Simulation summary

| crystal | space group | system | method | result |
|---|---|---|---|---|
| NiAs-type PtSb | - | nonmagnetic calculation | r2SCAN+rVV10 | mass density 12.74 g/cc; cohesive energy 4.88 eV per atom; DOS at the Fermi level 0.423 per eV per atom |
| Ti5Si2O | C2/m | - | r²SCAN | mass density 4.61 g/cc; energy relative to the most stable decomposition products 62 meV atom⁻¹; cohesive energy 5.66 eV per atom; DOS at the Fermi level 0.56 per eV per atom |
| Cu3PdSbSe5 | P21 | - | r2SCAN+rVV10 | mass density 6.33 g/cc; energy relative to the most stable decomposition products 11 meV atom⁻¹; cohesive energy 3.57 eV per atom; DOS at the Fermi level 0.49 per eV per atom |
| trigonal MoSnHfTe₆ | P3̄ | nonmagnetic calculation | r2SCAN+rVV10 | mass density 7.05 g/cc; cohesive energy 3.93 eV per atom; DOS at the Fermi level 0.135 per eV per atom |
| triclinic Mn₂Te₂Se | P1̄ | - | r2SCAN+rVV10 | mass density 6.18 g/cc; energy relative to the most stable decomposition products 50 meV atom⁻¹; cohesive energy 3.50 eV per atom; DOS at the Fermi level 0.30 per eV per atom |
| monoclinic Rh₂Si₂Se | P2₁ | - | r2SCAN+rVV10 | mass density 7.21 g/cc |
| trigonal Ni₂Sb₂Te₅ | P3 | - | r²SCAN | mass density 6.55 g/cc; energy relative to the most stable decomposition products 46 meV atom⁻¹; cohesive energy 3.02 eV per atom; DOS at the Fermi level 0.37 per eV per atom |
| rhombohedral Ni₁₇La₂ | R3̄m | - | r²SCAN | mass density 8.73 g/cc; energy relative to the most stable decomposition products 25 meV atom⁻¹; cohesive energy 4.70 eV per atom; DOS at the Fermi level 1.00 per eV per atom |